Calculated properties

| crystal | system | functional | remark | change in surface dipole moment per simulation cell upon adsorption (positive when its positive end faces outward) [e Å] | ΔE_ZPE of adsorption [eV] | ΔS_ads (harmonic, 250 °C, 1 bar) [J/(mol K)] |
|---|---|---|---|---|---|---|
| methylated amorphous SiO2 (a model of SiOCH), with 2.8 Si-CH3 and 1.4 OH per nm² | Hf(NO3)4 adsorbed, 1.45 nm² cell | r2SCAN+rVV10 | one patch of a glass that a learned potential made; the slab may have a lower form | -0.47 | 0.07 | -221 |